Computed values

r2SCAN with HSE06's shift run on glassy Te0.42Sb0.36Se0.22 (remark: a learned potential made the glass) finished: refractive index at 1550 nm = 4.487
r2SCAN with HSE06's shift run on glassy Te0.5Ge0.29Sn0.12Si0.09 (remark: a learned potential made the glass) finished: refractive index at 1550 nm = 4.360
r2SCAN meta-GGA run on glassy Ti0.35W0.27Ta0.24Nb0.14O2.46 (remark: a learned potential made the glass) finished: static dielectric constant = 19.3
r2SCAN meta-GGA run on glassy Zr0.56Ba0.44O1.56 (remark: a learned potential made the glass) finished: static dielectric constant = 18.7
r2SCAN with HSE06's shift run on glassy Si0.61P0.21Na0.12Ba0.06O1.86 (remark: a learned potential made the glass) finished: calculated Tauc gap = 6.89 eV, refractive index at 633 nm = 1.499
r2SCAN+rVV10 run on glassy aluminum hafnium lanthanum yttrium oxynitride (Al0.44Hf0.24La0.21Y0.11O0.986N0.423) (remark: a learned potential made the glass) finished: density = 5.839 g/cm³, Young's modulus = 114 GPa, mean coordination of the cations = 5.22, mean bond length = 2.148 Å, formation energy = -2.87 eV/atom
r2SCAN+rVV10 run on amorphous Al38Sn35In27 oxide (remark: a learned potential made the glass) finished: density = 5.610 g/cm³, Young's modulus = 128 GPa, mean coordination of the cations = 5.34, mean bond length = 2.009 Å, formation energy = -2.27 eV/atom
r2SCAN meta-GGA run on glassy Se0.55Ge0.33As0.12 (remark: a learned potential made the glass) finished: static dielectric constant = 12.6
r2SCAN with HSE06's shift run on glassy Se0.58Sb0.27In0.15 (remark: a learned potential made the glass) finished: refractive index at 1550 nm = 3.331
a learned potential run on glassy aluminum silicon lanthanum oxynitride (Al0.5Si0.35La0.15O1.198N0.318) finished: density = 3.503 g/cm³, number density = 78.34 atoms/nm³, mean coordination of the cations = 4.631
r2SCAN with HSE06's shift run on glassy Se0.61Ga0.25Ge0.14 (remark: a learned potential made the glass) finished: refractive index at 1550 nm = 2.628
r2SCAN+rVV10 run on glassy silicon boron oxynitride (Si0.67B0.33O1.38N0.303) (remark: a learned potential made the glass) finished: density = 2.244 g/cm³, Young's modulus = 68.3 GPa, mean coordination of the cations = 3.64, mean bond length = 1.579 Å, formation energy = -2.43 eV/atom
r2SCAN+rVV10 run on glassy Zr0.79Ba0.21O1.79 (remark: a learned potential made the glass) finished: density = 5.386 g/cm³, Young's modulus = 109 GPa, mean coordination of the cations = 6.57, mean bond length = 2.297 Å, formation energy = -3.61 eV/atom
r2SCAN with HSE06's shift run on glassy InZnSnOx (In:Zn:Sn = 70:20:10) (remark: a learned potential made the glass) finished: refractive index at 633 nm = 2.149
r2SCAN+rVV10 run on glassy Hf0.52Y0.21Zr0.16Si0.11O1.9 (remark: a learned potential made the glass) finished: density = 7.198 g/cm³, Young's modulus = 124 GPa, mean coordination of the cations = 6.06, mean bond length = 2.115 Å, formation energy = -3.66 eV/atom
r2SCAN+rVV10 run on amorphous In94Ga6 oxide (remark: a learned potential made the glass) finished: density = 6.721 g/cm³, Young's modulus = 101 GPa, mean coordination of the cations = 5.46, mean bond length = 2.141 Å, formation energy = -1.78 eV/atom